Computed values

We ran G0W0@ωB97X-D3(BJ)//ωB97X-D3(BJ) on gaseous MoOCl(NEtMe) (name: chloro(ethylmethylamido)oxomolybdenum) (remark: not checked against measurements; a ground state's spin is unsure) and found that its binding energy of occupied level 25 (counted from the highest, with levels of like energy grouped) is 27.6 eV and its binding energy of occupied level 26 (counted from the highest, with levels of like energy grouped) is 28.2 eV.

When an In atom (bonded to 5 O; to 4 O without the defect; 2.59 Å from the defect) at interstitial H (charge -1; as a hydroxyl; nearest metals In at 2.3 Å, In at 2.6 Å, In at 2.7 Å, In at 2.9 Å and In at 3.0 Å) in amorphous In2O3 is calculated with DFT (r2SCAN) (remark: such values missed their lab check, which had only other elements; a learned potential made the glass; metals trap two of the electrons, and in HSE06 such forms are almost never as stable as charge +1; includes a lasting rearrangement of the glass), the quadrupole coupling C_Q of ¹¹⁵In is -175 MHz and the field-gradient asymmetry η is 0.63.